Simulation summary

## trigonal La2SnI2 (space group P-3m1, trigonal), two-dimensional structure, 2 monolayers
r²SCAN+D3(BJ) results
E_vac − E_VBM: 4.6 eV

## orthorhombic Au2Al (space group Pnma, orthorhombic)
r²SCAN results
mean atomic volume: 16 Å³/atom

## RhNiCuGa, (110)-oriented film, thickness ≈ 8 Å, Ag substituted for the outermost Cu
PBEsol results
work function Φ: 4.9 eV

## monoclinic K5AuCl4(010) surface (space group C2/m, monoclinic), film 4.4 angstroms in thickness
HISS+SOC results
E_vac − E_VBM: 5.4 eV

## monoclinic SrCaSb2O2Se3 (space group Cm, monoclinic)
PBEsol results
mean atomic volume: 22 Å³/atom

## orthorhombic La5CoAu2(010) surface (space group Pbam, orthorhombic), film 18.6 angstroms in thickness
r²SCAN results
work function Φ: 2.7 eV

## hexagonal Sc3SnN2 (space group P63/mmc, hexagonal), point defect O(N), 1 of 12 replaced
HSE06 results
substitution energy: -1.8 eV

## tetragonal Rb2SnBrCl5 (space group I4mm, tetragonal)
GW (G0W0@PBEsol) results
computed band gap E_g: 4.5 eV

## Ga3B5N4As4 (space group Cm), neutral As-on-Ga antisite (next to 2 N), 32-atom cell
r²SCAN results
remark: doubtful: the result may have an error that comes from the set-up or the analysis
mean radial displacement of the defect's first coordination shell (positive outward): -0.060 Å

## monoclinic Pb4SnS4Se(010) surface (space group Cm, monoclinic), film 6.3 angstroms in thickness
HSE06 results
average nearest-neighbor distance ⟨d_NN⟩: 2.625 Å
slab thickness d between the centres of the outermost atoms: 4.285 Å
minimum atomic pair distance r_min: 2.491 Å

## orthorhombic V2TiMoO8(001) surface (space group Immm, orthorhombic), film 9.8 angstroms in thickness
r²SCAN results
remark: doubtful: the cell may not be fully relaxed
spin polarization near the Fermi level: 71.33 %

## monoclinic Ag2ZnCoTeO6 (space group C2, monoclinic)
PBEsol results
net spin moment: 0.3 Bohr magnetons per atom

## tetragonal YbMnSb2 (space group P4/nmm, tetragonal), point defect Pb(Sb) (8-fold site), 1 of 16 replaced
HSE06 results
remark: doubtful; 4f moments left out
net μ_spin per cell: 2.75 μ_B
largest atomic spin magnetic moment: 4.296 μ_B

## rhombohedral Fe6Ga (space group R-3m, rhombohedral)
HISS results
net spin moment: 2.4 Bohr magnetons per atom

## rhombohedral TaNb2WC3 (space group R3m, rhombohedral), neutral point defect W(Ta), calculated in a cell of 28 atoms
HSE12s results
electronic density of states near the Fermi level (within about 0.4 eV): 0.367 states/eV per atom

## tetragonal Tl2CdGeSe4(001) surface (space group I-42m, tetragonal), film 6.7 angstroms in thickness
PBEsol results
surface formation energy: 0.7 J/m²